Simulation summary

Calculations on Si3Cl8 (#219) with hybrid DFT (HSE06) yield a computed VBM–CBM gap of 5.90 eV.
Calculations on MoSi2-type FeAl2 with DFT (r2SCAN) yield a compression modulus of 126 GPa.
With DFT (r2SCAN), we obtain for LiYbNb2O6F (#119) a V/N of 13.2 Å^3/atom.
With DFT (r2SCAN), we obtain for ScFe4Al8 (#139) a plasma frequency of 3.94 eV, a Fermi velocity vF (rms) of 4.39 ×10⁵ m/s, a ρλ of 15.5 ×10⁻¹⁶ Ω m², a minimum plasma energy ħω_p of 2.94 eV, a maximum plasma frequency of 4.36 eV and a ρλ along the most favorable axis of 12.9 ×10⁻¹⁶ Ω m².
With hybrid DFT (HSE06), we obtain for C15H11NO2 (P-1) a computed direct gap Eg^dir of 3.51 eV and a computed SOC-corrected band gap of 3.51 eV.
Calculations on Mg2NCl (#166) with hybrid DFT (HSE06) yield a computed VBM–CBM gap of 3.65 eV.
With DFT (r2SCAN), we obtain for Co6Ga5Al (Cmmm) a 3p-projected electron count per Al site in the occupied bands of 2.2 and a centre of gravity of the occupied Al 3p states with respect to the Fermi energy of -4.60 eV.
With DFT (r2SCAN), we obtain for La4PtAg3 (#123) a computed VBM–CBM gap of 0.00 eV.
Calculations on RbSeH (#11) with r2SCAN+rVV10 yield an average electron effective mass of 0.36 m_0.
Calculations on KSbOSe (Cc) with r2SCAN+rVV10 yield a DOS effective mass md* of the conduction band of 0.66 m_0, an effective DOS Nc (T = 300 K) of 1.3e+19 cm⁻³, an E_CB2 − E_CB1 of 0.43 eV, an effective mass of holes of 1.1 m_0, a valence band DOS mass of 2.4 m_0 and a valence band effective density of states Nv at 300 K of 9.5e+19 cm⁻³.
With r2SCAN+rVV10, we obtain for La4YBi5 (#87) a plasma frequency of 1.24 eV, a Fermi velocity vF (rms) of 4.77 ×10⁵ m/s, a ρλ of 158 ×10⁻¹⁶ Ω m², a minimum plasma energy ħω_p of 1.22 eV, a maximum plasma frequency of 1.24 eV and a ρλ along the most favorable axis of 157 ×10⁻¹⁶ Ω m².
Calculations on La3Ag6In5 (#71) with DFT (r2SCAN) yield a maximum ρλ over the transport axes of 25.8 ×10⁻¹⁶ Ω m².